DFT results

We ran r²SCAN ΔSCF on F_i–Mg_Zn in InGaZnO4 (IGZO) in P2/m (Ga and Zn ordered in rows, charge -1, atom: O with 2 Ga at 1.81 to 2.02 Å, 1 Mg at 2.06 Å, 1 Zn at 2.09 Å and 1 F at 2.37 Å, 2.1 Å from the defect) (remark: such values missed their lab check) and found that its oxygen 1s core-electron binding energy minus its value at the same site in the defect-free lattice is -0.80 eV, its O 1s core-level binding energy shift relative to the average over O sites in the perfect crystal is -0.72 eV, its initial-state contribution to the O 1s core-level shift relative to the same site in the perfect crystal is -1.02 eV and its final-state contribution to the O 1s core-level shift relative to the same site in the perfect crystal is 0.22 eV. When an O atom (in Cl3HfOZn; bonded to Zn and Hf) of the adsorbed product of the step Zn-O-H* + HfCl4 → Zn-O-HfCl3* + HCl (earlier: ZnMe2 binds at O-H and loses Me as CH4, then H2O replaces the grafted group's Me with OH, releasing CH4) on (101) face of alpha-cristobalite SiO2 carrying 4.9 hydroxyls per square nanometre as single silanols (coverage 0.61 per nm²) is calculated with HSE06 ΔSCF on r²SCAN+rVV10 geometries (remark: not checked against measurements; the product may have lower forms), the O 1s core-level shift with respect to O bound to 2 H atoms in gaseous H2O is -3.48 eV.